ordered TaW$_{0.5}$Mo$_{0.5}$ (space group Fm-3m, No. 225) by DFT-r2SCAN -> Fermi-level density of states g(E$_F$) in the presence of SOC 0.73 per eV per atom
intermetallic ZrPtAu (space group I4mm, No. 107) by DFT-r2SCAN -> wavelength at the reflectance minimum 670 nm, reflectivity at the dip 40 %